DFT results

Li4Si2Zn (R-3m) by DFT (LDA) => volume per atom 14.9 Å³/atom
KNaO6V2 (C2/c) by DFT-r2SCAN (remark: without LO-TO splitting) => maximum zone-center phonon frequency (no LO-TO splitting) 990 cm-1
NbTe4Br (C2/c) by r²SCAN+D4, averaged at 300 K => direction-averaged hole mass 0.75 mₑ
IrSnZr (Pnma) by DFT-r2SCAN => density 11.33 g/cc, E_compound − E_competing phases 76 meV/atom, cohesive energy 6.09 eV atom⁻¹, N(EF) 0.55 per eV per atom
Mg6GeN2Se (P4/mmm) by DFT-HSE06 => E_form -0.75 eV atom⁻¹
AuPtTh (P-6m2) by DFT-PBE => E_form -0.86 eV atom⁻¹
MgPb2Rh4Sc (R-3m) by DFT-r2SCAN => density 11.07 g/cc, cohesive energy 4.65 eV atom⁻¹, N(EF) 0.538 per eV per atom
BBeHf (P-6m2) by r²SCAN+rVV10 => E_compound − E_competing phases -2 meV/atom, N(EF) 0.30 per eV per atom
CaN2 (C2/c) by r²SCAN+rVV10 => density 2.98 g/cc, E_compound − E_competing phases -81 meV/atom, cohesive energy 4.64 eV atom⁻¹, N(EF) 0.42 per eV per atom
B2CScTi (R3m) by DFT-r2SCAN => E_form -0.88 eV atom⁻¹
AsMgPSi (I2_12_12_1) by DFT-r2SCAN => volume per atom 22.1 Å³/atom
Be3Ir5Pt (I4mm) by time-dependent r²SCAN => position of the main maximum of −Im(1/ε) in TD-DFT 30.2 eV